Calculated properties

According to r2SCAN meta-GGA, Co substituting for Al at the Σ11 (113)[1-10] symmetric tilt grain boundary in L12 Al3Sc (substituting on the most open Al site, one solute atom per 1.11 nm²) (remark: not checked against measurements) has a segregation energy relative to a substitutional site in bulk Al3Sc (negative = favorable segregation) of 0.14 eV.

At the RPBE level, P substituting for Sc at the coincidence interface of Al3Sc(111) with Ti(0001) (one solute atom per 0.87 nm², matched at 1:4 surface cells, rotated by 0°, Ti strained by -1.6% and -1.6%) (remark: not checked against measurements; an idealized interface, with no sites tried inside the Ti) shows a min E_seg vs. substitutional solute in bulk Al3Sc (E_seg < 0: segregation favored) of -1.88 eV.